Task: estimate the r²SCAN result for Ca7Bi3O2 [I4/mmm].
Answer: average volume per atom 25.2 Å^3/atom

Q: What does HSE06+D3(BJ) give for C6H11NO2 [P-1]?
A: The calculated lowest direct band-gap energy E_dir is 6.618 eV.